Computed values

According to PBEsol, the (11-20) surface of In5N3As2 (space group R-3m) (5.2 Å film) has a D(E) averaged from about 0.2 eV below to about 0.2 eV above EF of 0.130 states/eV per atom.
At the HSE06 level, a neutral In-on-Ga antisite (site 4 of 4) in InGa7P8 (space group Amm2) (32-atom cell, from the pure elements) (remark: doubtful: it includes the strain energy of another functional's geometry) shows a formation enthalpy of 0.74 eV.
According to TM, monoclinic In3AgAu6 (space group P2_1/m) (remark: doubtful: it includes the strain energy of another functional's geometry) has a formation energy per atom of -0.09 eV per atom.
At the r2SCAN level, tetragonal SnPd2U2 (space group P4/mbm) shows a net spin moment of 1.01 μ_B/atom.
According to r2SCAN, cubic Al7Rh8Sb (space group Fd-3m) (far pair) has a shortest Sb···Sb pair distance d_min of 5.231 Å.
According to HSE06, the (11-20) surface of BaPdGe2 (space group R-3m) (6.4 Å film) has a calculated energy gap of 0.00 eV.
According to AM05, the rhombohedral PtNiO3 (11-20) surface (space group R-3) (7.7 Å film) (remark: not the ground state) has a net spin moment of 0.27 μ_B/atom.
According to PBEsol, the (110) surface of Hf3Co2Cu (space group P4/mmm) (8.9 Å film) has a surface energy σ of 1.87 J/m2.
At the r²SCAN+D4 level, trigonal Zn2Cu2MgSr (space group P-3m1) shows a D(E) averaged from about 0.2 eV below to about 0.2 eV above EF of 0.428 states/eV per atom.
At the vdW-DF2 level, LiAgSb2O4 (space group Pm) shows a calculated energy gap of 2.16 eV.
According to HSE06, a (001) film of Pt5Ni4 (about 8 Å thick ({210} on the underlying cubic axes), with Au for the outermost Ni) has a D(E) averaged from about 0.2 eV below to about 0.2 eV above EF of 0.463 states/eV per atom, a spin polarization near the Fermi level of -27.15 % and a maximum site-projected spin moment of 1.384 μB.
At the PBEsol level, a neutral gallium-on-phosphorus antisite (Ga_P) (site 1 of 3) in monoclinic ordered GaP0.75As0.25 (space group Cc) (32-atom cell, from the pure elements) (remark: doubtful) shows a formation enthalpy of 1.95 eV.